formula  space group  system  functional  remark  result
clean CaO(100)  -  top Ca atom (originally bonded to 5 O) carrying 2 Me2amd (the surface has 2 H on its O atoms; Me2amd = N,N'-dimethylacetamidinate), surface unit cell of 1.37 nm²  r2SCAN+rVV10  a state may be metastable  Bader partial charge on the calcium atom 1.57 e; sum of the Bader charges of the ligands -1.64 e; Δz(Ca), outward positive 0.52 Å; shortest Ca–surface bond length 2.29 Å; number of remaining Ca–surface bonds 5
bixbyite indium oxide  Ia-3  Ca replacing In (Ca_In), at the 24d position, 6 × O at ⟨d⟩ = 2.19 Å  DFT (r2SCAN)  this charge state isn't settled  calcium Bader net charge at a total defect charge of +1 1.55 e
beta-silicon nitride  -  Ca replacing Si (Ca_Si)  DFT (r2SCAN)  -  calcium Bader net charge at a total defect charge of 0 1.50 e; calcium Bader net charge at a total defect charge of -1 1.49 e; calcium Bader net charge at a total defect charge of -2 1.44 e
CaF2(111) surface  -  top Ca atom (originally bonded to 7 F) carrying 2 hfac (the surface has 2 F fewer), surface unit cell of 1.52 nm²  r2SCAN+rVV10  -  Bader partial charge on the calcium atom 1.70 e; sum of the Bader charges of the ligands -1.76 e; Δz(Ca), outward positive 0.20 Å; shortest Ca–surface bond length 2.31 Å; number of remaining Ca–surface bonds 5